Simulation summary

compound, system, method, remark, log10 of the unblocked reaction probability per gas-surface encounter at 300 °C (no blocking by the layer)
dissociation of adsorbed N2H4 into 2 adsorbed NH2 on Mo(110) at an O precoverage of 8.0 nm⁻², A = 1.12 nm², harmonic transition-state theory on rev-vdW-DF2, this method missed its lab check on clean surfaces' barriers; any barrier to entering the layer is left out, 0.0
the reaction Ru(C6H6)(chd)* → Ru(chd)* + C6H6* on Ru(0001) precovered with 7.5 H per nm², "1.59 nm² cell, chd: 1,3-cyclohexadiene", harmonic transition-state theory on r2SCAN+rVV10//rev-vdW-DF2, "the same calculation in rev-vdW-DF2 missed its lab check on clean surfaces' barriers; the path may rise further; any barrier to entering the layer is left out; only an estimate, as no saddle converged; may be too fast, as any rise to the separated fragments isn't counted", 0.0